Computed values

At the DFT (PBE) level, monoclinic Cu5Pd (C2/m) (+0.8% equibiaxial strain in (010)) shows a maximum first-shell Pd–neighbour separation r_max of 2.666 Å and an out-of-plane strain normal to (010) of -0.749 %.
According to DFT (r2SCAN), orthorhombic ordered Pd2Ge0.75Si0.25 (Pmm2) has a maximum first-shell Pd–neighbour separation r_max of 2.919 Å.
According to DFT (PBEsol), PdNi2 (Immm) has a maximum first-shell Pd–neighbour separation r_max of 2.605 Å.
According to DFT (PBEsol), orthorhombic ordered PdIn0.5Al1.5 (Fmm2) (+1% equibiaxial strain in (100)) has a maximum first-shell Pd–neighbour separation r_max of 2.779 Å and an out-of-plane strain normal to (100) of -0.961 %.
At the DFT (PBEsol) level, monoclinic CoFe9PdPt (Pm) (+0.8% [001] uniaxial strain) shows a maximum first-shell Pd–neighbour separation r_max of 3.165 Å and an average lateral strain of -0.289 %.
According to DFT (PBE), orthorhombic FeNiPdPt (Pmmm) (-1% [001] uniaxial strain) has a maximum first-shell Pd–neighbour separation r_max of 2.718 Å and an average lateral strain of 0.368 %.
According to DFT (PBE), orthorhombic GeNi3PdSi (Pmma) has a maximum first-shell Pd–neighbour separation r_max of 2.815 Å.
According to DFT (r2SCAN), PdSn (Pnma) (-1% biaxial strain in the (100) plane) has a maximum first-shell Pd–neighbour separation r_max of 3.215 Å and an out-of-plane strain normal to (100) of 1.312 %.
According to DFT (r2SCAN), SrPdGa3 (Cmcm) (+2% uniaxial strain along [100]) has a maximum first-shell Pd–neighbour separation r_max of 2.573 Å and an average lateral strain of -0.581 %.
At the DFT (r2SCAN) level, orthorhombic AuPdSn8 (C222) (+1.5% equibiaxial strain in (100)) shows a maximum first-shell Pd–neighbour separation r_max of 2.842 Å and an out-of-plane strain normal to (100) of -1.352 %.
According to DFT (PBE), PdNiGeSi (P21/m) (+4.5% biaxial strain in the (001) plane) has a maximum first-shell Pd–neighbour separation r_max of 2.983 Å and an out-of-plane strain normal to (001) of -5.311 %.
According to DFT (PBEsol), orthorhombic FeMnNi3Pd3 (Pmmm) (under an applied pressure of 4.5 GPa) has a maximum first-shell Pd–neighbour separation r_max of 2.674 Å and a volume change of -2.131 %.